Calculated properties

According to LDA, K2NiF4-type Ca2SiO4 has a CBM effective mass of 0.59 m0. At the r²SCAN level, Na2TlInI4 [Imma] shows a CBM effective mass of 0.46 m0. According to HSE06, NaScSe2 [P3m1] has a CBM effective mass of 0.97 m0. At the HISS level, K2I3BrF2 [I4mm] shows a CBM effective mass of 0.42 m0. At the LDA level, NaBaTiBiO6 [F-43m] shows a CBM effective mass of 0.35 m0. At the r²SCAN level, NaScS2 [P63/mmc] shows a CBM effective mass of 0.72 m0. As measured, SiO2 (amorphous) has an electron mass of 0.5 m_e (film, tunnelling effective mass, thermally grown thin oxide, Fowler-Nordheim tunnelling). At the TASK level, SiO2 [P2_1/c] (-2.25% biaxial strain in the (100) plane, other dimensions held) shows a CBM effective mass of 0.58 m0. According to HSE06, SrBi2TiO6 [R3] (at 3 GPa) has a CBM effective mass of 1.07 m0.